WMo₂ (space group P3̄m1) by DFT-PBE -> unit-cell edge length a 4.486 angstrom, c-axis lattice parameter 2.744 angstrom, density ρ 13.05 g/cc, nearest-neighbor distance averaged over all atoms 2.743 angstrom
HfMoS₂Te₂ (space group P3m1), (0001) in-plane biaxial strain of -1.6% by rev-vdW-DF2 -> unit-cell edge length a 3.436 angstrom, c-axis lattice parameter 13.38 angstrom, density ρ 7.204 g/cc, nearest-neighbor distance averaged over all atoms 2.588 angstrom, shortest bond length from Hf to its first coordination sphere 2.485 angstrom, longest center-to-vertex distance in the Hf coordination polyhedron 2.485 angstrom
ordered SnS₁.₂₅Se₀.₇₅ (space group R3m), (0001) in-plane biaxial strain of -1.6% by DFT (LDA) -> unit-cell edge length a 7.240 angstrom, c-axis lattice parameter 18.32 angstrom, density ρ 5.223 g/cc, nearest-neighbor distance averaged over all atoms 2.582 angstrom, shortest bond length from S to its first coordination sphere 2.542 angstrom, longest center-to-vertex distance in the S coordination polyhedron 2.561 angstrom
HfSn₂SiO₈ (space group Cmmm), (001) in-plane biaxial strain of +1.5% by DFT-PBEsol -> unit-cell edge length a 6.628 angstrom, unit-cell edge length b 6.685 angstrom, c-axis lattice parameter 6.124 angstrom, density ρ 7.001 g/cc, nearest-neighbor distance averaged over all atoms 1.927 angstrom, shortest bond length from Sn to its first coordination sphere 2.052 angstrom
Au6CdZrSe6 (space group R3) by DFT-PBEsol -> unit-cell edge length a 7.712 angstrom, c-axis lattice parameter 19.76 angstrom, density ρ 9.098 g/cc, nearest-neighbor distance averaged over all atoms 2.515 angstrom, shortest bond length from Zr to its first coordination sphere 2.616 angstrom, longest center-to-vertex distance in the Zr coordination polyhedron 3.019 angstrom
MgHgSeTe (space group R3m), -3% uniaxial strain along [1-100] by DFT-PBEsol -> unit-cell edge length a 4.355 angstrom, c-axis lattice parameter 21.59 angstrom, density ρ 5.931 g/cc, nearest-neighbor distance averaged over all atoms 2.662 angstrom, shortest bond length from Mg to its first coordination sphere 2.606 angstrom, longest center-to-vertex distance in the Mg coordination polyhedron 2.811 angstrom
Nb₄AlTe₈ (space group F4̄3m) by DFT-PBE -> unit-cell edge length a 11.24 angstrom, density ρ 6.638 g/cc, nearest-neighbor distance averaged over all atoms 2.700 angstrom
FeF₂ (space group P4₂/mnm) by DFT-PBEsol -> unit-cell edge length a 4.638 angstrom, c-axis lattice parameter 3.301 angstrom, density ρ 4.389 g/cc, nearest-neighbor distance averaged over all atoms 1.971 angstrom [observed: a = 4.7 Å (tP6), density 4.28 g/cm³ (rutile)]